* a-Si<sub>3</sub>N<sub>4</sub> with 4.3 NH<sub>2</sub>/nm² and 4.3 NH/nm², reaction [C4H10O3Si]H* + HfCl4 → [C4H10O3Si]HfCl3* + HCl at a full inhibitor layer of butyltrihydroxysilane (bound by Si(nBu)(OH)3 + NH2* → SiC4H11O3* + NH3; 3.4 per nm²), less one molecule per cell,, simulation cell cross-section 1.16 nm²: optB88-vdW//r2SCAN+rVV10 (remark: not checked against measurements; its edge-sharing tetrahedra may be unusually reactive; one patch of a glass that a learned potential made; the reference layer relaxed to a lower form; the slab has a lower form) energy of the adsorbed products relative to the separated reactants -0.98 eV, ΔE<sub>rxn</sub> (separated reactants → separated products) -0.59 eV
* surface reaction MoO<sub>2</sub>I<sub>2</sub>* + Si* ⟶ MoO<sub>2</sub>I* + SiI* on the Mo(110) slab: optB88-vdW//rev-vdW-DF2 (remark: this method puts whole depositions too far uphill; a bond is so stretched that an adsorbate may be little more than its pieces) ΔE<sub>r</sub> (each adsorbed species calculated separately) 0.88 eV
* AlN (amorphous), reaction Al-N + HF → Al-F + H-N of one molecule with one Al-N bond, one reaction site selected for a low transition state, bond length 2.09 Å, 4 N on the attacked Al, 4 Al on the leaving N, angles to that bond at N of 107°, 107° and 130°: r2SCAN+rVV10 (remark: this method missed its lab check on reaction energies; a learned potential made the glass; other bonds change too; the search is unsure in glasses with a metal; the molecule falls apart with no barrier) product-state energy with the free molecule plus empty glass as the zero of energy (negative = more stable) -2.20 eV
* the reaction NbI* → Nb* + I* on Si-terminated NbSi2(10-12): optB88-vdW//rev-vdW-DF2 (remark: this method puts whole depositions too far uphill; the surface itself rearranges) ΔE<sub>r</sub> (each adsorbed species calculated separately) 0.68 eV
* surface-fluorinated rutile GeO<sub>2</sub>(110) with F coverages of 5.6 nm⁻² (terminal) and 5.6 nm⁻² (bridging), etch step *GeF + *O + HF(g) + H2O(g) → *GeF-F + *O-H + H2O(g) (HF splitting its H-F bond over GeF and O, with H2O as the proton's relay), 1.07 nm^2 surface supercell: r2SCAN+rVV10 (remark: not checked against measurements; other bonds change too; sensitive to the slab's thickness) ΔE<sub>rxn</sub> (separated reactants → separated products) 1.05 eV, energy of the adsorbed product state with respect to the separated reactants 0.79 eV, desorption energy of the product molecule 0.25 eV
* amorphous SiO<sub>2</sub> with 4.1×10¹⁴ OH/cm², reaction O-H* + Ru(tmm)(CO)3 → O-Ru(CO)3(tmm·H)* (Ru(tmm)(CO)3 = tricarbonyl(trimethylenemethane)ruthenium) at a full inhibitor layer of butyl(dimethylamino)dimethylsilane (bound by SiMe2(nBu)(NMe2) + H* → SiC6H15* + C2H7N; 2.1 per nm²), simulation cell cross-section 1.45 nm²: optB88-vdW//r2SCAN+rVV10 (remark: not checked against measurements; one patch of a glass that a learned potential made; the slab has a lower form) energy of the adsorbed products relative to the separated reactants -0.03 eV
* reaction Ru(Me-amd)2(CO)2* → Ru(CH3NC(CH3)NCH2)(Me-amd)(CO)2* + H* on Ru(10-11), Me-amd: N,N'-dimethylacetamidinate: optB88-vdW//rev-vdW-DF2 (remark: this method puts whole depositions too far uphill) ΔE<sub>r</sub> (each adsorbed species calculated separately) -0.41 eV
* amorphous Ta2O5 with 4.7 OH per nm², reaction AcOH* → AcOH at a full inhibitor layer of acetic acid (bound by AcOH + OH* → C2H3O2* + H2O; 3.9 per nm²), 1.27 nm² cell: rev-vdW-DF2//r2SCAN+rVV10 (remark: r2SCAN+rVV10 missed its lab check on layers' densities and losses; one patch of a glass that a learned potential made; the slab has a lower form) reaction energy to the adsorbed products 0.33 eV, ΔE<sub>rxn</sub> (separated products) 0.78 eV, desorption energy E<sub>des</sub> of the gas-phase product 0.46 eV
* surface reaction TiCl<sub>3</sub>_ads → TiCl<sub>2</sub>_ads + Cl_ads on C54-type TiSi<sub>2</sub>(131) terminated by both Si and Ti atoms (axis convention a < b < c): rev-vdW-DF2 (remark: this method puts whole depositions too far uphill) ΔE<sub>r</sub> (each adsorbed species calculated separately) -0.17 eV
* the reaction Al(CH3)2ClF* → Al(CH3)2Cl* + F* on Al/Ir-terminated IrAl(110): optB88-vdW//rev-vdW-DF2 (remark: this method puts whole depositions too far uphill) ΔE<sub>r</sub> (each adsorbed species calculated separately) 0.20 eV
* otherwise H-covered Si(001)-2×1, reaction GeH3* + H* → GeH2* + H2(g) (elimination from an adsorbed fragment; the group's H leaves with the other site's H) at neighbouring atoms of two dimers in one row (Si-GeH3 and Si-H), 2.36 nm² cell: rev-vdW-DF2//r2SCAN+rVV10 (remark: not checked against measurements) reaction energy ΔE<sub>r</sub> to the isolated products 0.97 eV, E<sub>rxn</sub>, adsorbed final state, no desorption 0.90 eV, desorption energy E<sub>des</sub> (gaseous product) 0.06 eV
* bare α-Al2O3(0001), etch step (*Br)2(*O)3AlBr → the surface without it + AlBr3(g) (AlBr3 leaving; once the site has reacted with 3 HBr), 1.37 nm² cell: HSE06-D3(BJ)//r2SCAN+rVV10 (remark: not checked against measurements; other bonds change too) reaction energy for infinitely separated products 6.11 eV
* CHCN* → CH* + CN* on N/Ti-terminated TiN(100): rev-vdW-DF2 (remark: not checked against measurements) ΔE<sub>r</sub> (each adsorbed species calculated separately) 1.14 eV
* bare W(110), reaction Mo(CO)6 → Mo(CO)5* + CO* at a full inhibitor layer of butylamine (bound by BuNH2 → C4H10N* + ½ H2; 6.1 per nm²), less one molecule per cell,, 1.48 nm² cell: optB88-vdW//r2SCAN+rVV10 (remark: not checked against measurements; the inhibitors move aside, over an unknown barrier) energy of the adsorbed products relative to the separated reactants -0.44 eV
* splitting of Mo(OH)Cl<sub>4</sub>* into MoCl<sub>4</sub>* and OH* on the tetragonal MoSi<sub>2</sub>(112) surface with silicon as the outermost layer: RPBE//rev-vdW-DF2 (remark: this method puts whole depositions too far uphill) ΔE<sub>r</sub> (each adsorbed species calculated separately) -0.45 eV
* the reaction SiH2F2* → SiH2F* + F* on Si-terminated IrSi(011) (axes b < a < c): rev-vdW-DF2 (remark: not checked against measurements) ΔE<sub>r</sub> (each adsorbed species calculated separately) -1.54 eV
* bare Cu(111), reaction Ru(EtCp)2 → Ru(EtCp)* + EtCp* (Ru(EtCp)2 = bis(ethylcyclopentadienyl)ruthenium) at a full inhibitor layer of iodoethane (bound by EtI → C2H5* + I*; 2.7 per nm²), less one molecule per cell,, 1.48 nm² cell: rev-vdW-DF2//r2SCAN+rVV10 (remark: not checked against measurements; the inhibitors move aside, over an unknown barrier) energy of the adsorbed products relative to the separated reactants 0.13 eV
* Mo(NH<sub>2</sub>)I<sub>3</sub>(ad) → Mo(HI)(NH)I<sub>2</sub>(ad) step on the Mo/N termination of β-Mo<sub>2</sub>N(001): RPBE//rev-vdW-DF2 (remark: this method puts whole depositions too far uphill; the program warned about an electronic state; close to its periodic image, so may depend on the cell's size; a bond is so stretched that an adsorbate may be little more than its pieces) ΔE<sub>r</sub> (each adsorbed species calculated separately) 1.93 eV
* ring opening of adsorbed cyclo[CCHCHCHCH] to CHCHCHCHC* on Rh(111): r2SCAN+rVV10//rev-vdW-DF2 (remark: not checked against measurements; the slab's lower magnetic state isn't used) ΔE<sub>r</sub> (each adsorbed species calculated separately) -0.67 eV
* the reaction Co(C2H4)Cl* → CoCl* + C2H4* on Al/Co-terminated CoAl(110): optB88-vdW//rev-vdW-DF2 (remark: this method puts whole depositions too far uphill; the program warned about an electronic state) ΔE<sub>r</sub> (each adsorbed species calculated separately) -0.40 eV
* reaction Al(CH3)(Cp)* → Al(CH3)* + (Cp)* on Al/Sc-terminated Al3Sc(111): optB88-vdW//rev-vdW-DF2 (remark: this method puts whole depositions too far uphill) ΔE<sub>r</sub> (each adsorbed species calculated separately) -0.87 eV
* otherwise uncovered (110) surface of AlAs, reaction C2H5* → H* + C2H4(g) (β-hydride elimination; the group's β H atom goes to a surface As atom that is bonded to its site) at two bonded surface atoms (Al-C2H5 and bare As), periodic surface cell, 1.36 nm²: RPBE//r2SCAN+rVV10 (remark: not checked against measurements) reaction energy ΔE<sub>r</sub> to the isolated products 1.30 eV, E<sub>rxn</sub>, adsorbed final state, no desorption 1.06 eV, desorption energy E<sub>des</sub> (gaseous product) 0.24 eV
* the reaction CH2CN* → CH2* + CN* on Co/Si-terminated CoSi(100): rev-vdW-DF2 (remark: not checked against measurements) ΔE<sub>r</sub> (each adsorbed species calculated separately) 0.32 eV
* cyclo[CH(SiH)CHCHCHCH]* ⟶ cyclo[CH(Si)CHCHCHCH]* + H* on Mo<sub>3</sub>Si(110) with Si termination: r2SCAN+rVV10//rev-vdW-DF2 (remark: not checked against measurements) ΔE<sub>r</sub> (each adsorbed species calculated separately) 0.22 eV
* hydrogenated amorphous silicon carbonitride (SiCN:H) with 39% H (modelled as Si36N22C28H54), reaction Si-N + HCl → Si-Cl + H-N of one molecule with one Si-N bond, at one 1.77 Å bond picked as typical, with the attacked Si bonded to 3 N and 1 C, and the leaving N to 3 Si at angles of 118° and 122° to the bond: r2SCAN on r2SCAN+rVV10 geometries (remark: the same calculation in r2SCAN+rVV10 missed its lab check on reaction energies; the glass is a bond-switching model) product-state energy with the free molecule plus empty glass as the zero of energy (negative = more stable) -0.52 eV
* Pt(111) with 0.9×10¹⁴ cm⁻² Cl adsorbed on the terrace, etch step *PtCl2 + *Cl → PtCl3(g) (the Pt is an adatom, and takes Cl from the terrace), 1.07 nm^2 surface supercell: r2SCAN+rVV10 (remark: not checked against measurements; its electronic state is in doubt; the open-shell product is less sure) E<sub>rxn</sub> to the isolated products 4.45 eV, desorption energy of the product molecule 4.33 eV
* dissociation of adsorbed SiCl into adsorbed Cl and Si on Ni(111): rev-vdW-DF2 (remark: not checked against measurements) ΔE<sub>r</sub> (each adsorbed species calculated separately) 0.02 eV
* reaction Rh(CH3NC(CH2)NCH3)(CO)2* → Rh(CO)2* + CH3NC(CH2)NCH3* on Si-terminated MnP-type RhSi(011) (axes b < a < c): RPBE//rev-vdW-DF2 (remark: this method puts whole depositions too far uphill) ΔE<sub>r</sub> (each adsorbed species calculated separately) -0.30 eV
* CNH<sub>2</sub>* dissociation into NH<sub>2</sub>* and C* on the Al-terminated Al<sub>3</sub>Ta(110) surface: RPBE//rev-vdW-DF2 (remark: not checked against measurements) ΔE<sub>r</sub> (each adsorbed species calculated separately) -0.65 eV
* disordered RuO<sub>2</sub>/Ru(0001) with 3.8 OH nm⁻², a stand-in for ruthenium's native oxide, reaction O-H* + HfCl4 → O-HfCl3* + HCl at a full inhibitor layer of acetylacetone (enol) (bound by Hacac + OH* → C5H7O2* + H2O; 2.5 per nm²), less one molecule per cell,, simulation cell cross-section 1.57 nm²: r2SCAN+rVV10 (remark: not checked against measurements; one patch of a glass that a learned potential made) ΔE<sub>rxn</sub> (separated reactants → separated products) -1.60 eV
* bare bixbyite In2O3(111), reaction Hf(NMe2)4 → Hf(NMe2)3* + NMe2* (dissociative adsorption), 1.78 nm² cell: HSE06-D3(BJ)//r2SCAN+rVV10 (remark: not checked against measurements; charge probably enters the slab's conduction band, so it's sensitive to the k-mesh and method) energy change on going from the separated reactants to the product -3.52 eV, reaction energy at the most stable site found, from separated reactants to product -3.75 eV
* borophosphosilicate glass with three B and two P to 14 Si (modelled as Si28B6P4O75), reaction B-O + H2O → B-OH + H-O of one molecule with one B-O bond, at one 1.37 Å bond picked for a low transition state, with the attacked B bonded to 3 O, and the leaving O to 1 B and 1 Si at an angle of 123° to the bond: rev-vdW-DF2 on r2SCAN+rVV10 geometries (remark: the same calculation in r2SCAN+rVV10 missed its lab check on reaction energies; the glass is a bond-switching model; other bonds change too) product-state energy with the free molecule plus empty glass as the zero of energy (negative = more stable) -0.30 eV